First-principles data

Task: estimate the r2SCAN result for the (010) surface of Ti3Pt2PdZn2Al in Amm2 (12.8 Å film).
Answer: mean distance to the nearest neighbour 2.613 Å, distance between the film's outermost nuclei 11.08 Å and shortest distance between two atoms 2.523 Å

Task: estimate the HSE06 result for a MgZn₂WN₄(100) slab in I4̄2m (7.0 Å film).
Answer: mean distance to the nearest neighbour 1.880 Å, distance between the film's outermost nuclei 6.913 Å and shortest distance between two atoms 1.798 Å

Q: What does r2SCAN give for a CoPdGe₂Si₂(112̄0) slab in R3m (5.9 Å film)?
A: The mean distance to the nearest neighbour is 2.328 Å, the distance between the film's outermost nuclei is 4.692 Å and the shortest distance between two atoms is 2.280 Å.

Task: estimate the HSE06 result for an ordered MgSe₀.₈Te₀.₂(100) slab in I4̄m2 (6.4 Å film).
Answer: mean distance to the nearest neighbour 2.547 Å, distance between the film's outermost nuclei 4.881 Å and shortest distance between two atoms 2.504 Å

Q: What does r2SCAN give for a tin dioxide(001) slab in Fd3̄m (9.0 Å film)?
A: The mean distance to the nearest neighbour is 2.071 Å, the distance between the film's outermost nuclei is 7.125 Å and the shortest distance between two atoms is 2.012 Å.

Q: What does HSE06 give for an ordered PbSe₀.₅Te₀.₅(100) slab in I4₁/amd (9.4 Å film)?
A: The mean distance to the nearest neighbour is 3.056 Å, the distance between the film's outermost nuclei is 6.428 Å and the shortest distance between two atoms is 2.969 Å.

Q: What does r2SCAN give for the (11-20) surface of MgMoN2 in P63/mmc (5.8 Å film)?
A: The mean distance to the nearest neighbour is 1.985 Å, the distance between the film's outermost nuclei is 4.389 Å and the shortest distance between two atoms is 1.875 Å.

Q: What does r2SCAN give for an Y₂CoSi₂(010) slab in C2/m (6.1 Å film)?
A: The mean distance to the nearest neighbour is 2.562 Å, the distance between the film's outermost nuclei is 4.169 Å and the shortest distance between two atoms is 2.290 Å.